First-principles data

Calculations on a surface O atom (bonded to Si, and to O of the adsorbate; 2.5 Å below the adsorbate-free surface's top heavy atom) beside adsorbed atomic O on α-cristobalite SiO2(101) with 4.9 F per nm² (coverage 0.61 per nm²) with PBEsol ΔSCF on r2SCAN+rVV10 geometries (remark: its lab check passed, but had no case like this; a bond of the surface opens; less sure, as electrons probably drifted into a level that the hole pulls down) yield a core-level O 1s binding energy (from the vacuum level of the adsorbate-free surface, calibrated to one measured line) of 540.27 eV and a core-level O 1s binding-energy shift (relative to the substrate's own line) of 1.34 eV.